Calculated properties

gas-phase reaction AsH2(NiPr2) → AsH + HNiPr2 | r²SCAN-D4//PBE0-D3(BJ) (remark: not checked against measurements) | molar enthalpy of reaction, Δ_rH_m, at 298 K 108.6 kJ/mol
gas-phase reaction Ru(chd)(CO)2 + Si(OOH)(OSiH3)3 → RuH(OOSi(OSiH3)3)(chd)(CO)2, second reactant: a molecular model of a hydroperoxide; surface modeled: silica; chd: 1,3-cyclohexadiene | ωB97M-V//ωB97X-D3(BJ) (remark: not checked against measurements; a species has a lower, rearranged form) | H(products) − H(reactants) at 298 K -45.5 kJ/mol | molar Gibbs energy change on reaction at 100 °C and a pressure of 1 bar 38.1 kJ/mol | molar Gibbs energy change on reaction at 200 °C and a pressure of 1 bar 61.0 kJ/mol | molar Gibbs energy change on reaction at 300 °C and a pressure of 1 bar 83.9 kJ/mol | molar Gibbs energy change on reaction at 400 °C and a pressure of 1 bar 106.6 kJ/mol
gas-phase reaction MoH2Cp2 + SiCl(OSiH3)3 → MoH2CpCl + Si(OSiH3)3(cyclo[CHCHCHCHCH]), second reactant: a molecular model of a chloride; surface modeled: silica | r²SCAN-D4//ωB97X-D3(BJ) (remark: not checked against measurements) | H(products) − H(reactants) at 298 K 184.2 kJ/mol
gas-phase reaction NH3 → NH2 + H | rev-vdW-DF2//PBE0-D3(BJ) (remark: not checked against measurements) | 298 K enthalpy of reaction 451.1 kJ/mol
gas-phase oxidative addition Ir(Me-amd)(CO)2 + H2 → IrH2(Me-amd)(CO)2, Me-amd: N,N'-dimethylacetamidinate | PBE0-D3(BJ)//ωB97X-D3(BJ) (remark: the same calculation in ωB97M-V missed its lab check on transition metals' reaction enthalpies) | H(products) − H(reactants) at 298 K -21.9 kJ/mol
protonolysis reaction InF3(g) + N2H4(g) → In(NH2NH)F2(g) + HF(g) | r²SCAN-D4//ωB97X-D3(BJ) | H(products) − H(reactants) at 298 K 34.2 kJ/mol
gas-phase ligand exchange between TaF5 and Al(CH3)3 to form Ta(CH3)F4 and Al(CH3)2F | CCSD(T)//ωB97X-D3(BJ) (remark: not checked against measurements) | H(products) − H(reactants) at 298 K -39.8 kJ/mol
gas-phase oxidative addition Ir(C2H4)Cp + H2 → IrH2(C2H4)Cp | CCSD(T)//ωB97X-D3(BJ) (remark: the same calculation in ωB97M-V missed its lab check on transition metals' reaction enthalpies) | H(products) − H(reactants) at 298 K -185.6 kJ/mol
MoO2I2 + BH3 → MoH(O)(BH2O)I2 (addition, gas phase) | PBE0-D3(BJ)//ωB97X-D3(BJ) (remark: not checked against measurements) | H(products) − H(reactants) at 298 K -114.0 kJ/mol
gas-phase reaction Ti(NMe2)3(NiPr2) → Ti(NHiPr)(NMe2)3 + propene | PBE0-D3(BJ) (remark: not checked against measurements) | molar enthalpy of reaction, Δ_rH_m, at 298 K 78.5 kJ/mol | reaction entropy at a temperature of 298 K and a pressure of 1 bar 206 J/(mol K)
gas-phase reaction Al(CH3)3 + Si(NH2)4 → Al(NHSi(NH2)3)(CH3)2 + CH4, second reactant: a molecular model of an amino group; surface modeled: silicon nitride | PBE0-D3(BJ)//ωB97X-D3(BJ) (remark: not checked against measurements; the new group bends back onto the metal, which a surface may not allow) | H(products) − H(reactants) at 298 K -159.4 kJ/mol
gas-phase reaction Ti(iBu)(NMe2)3 → TiH(NMe2)3 + Me2C=CH2 | CCSD(T)//PBE0-D3(BJ) (remark: not checked against measurements) | molar enthalpy of reaction, Δ_rH_m, at 298 K 105.8 kJ/mol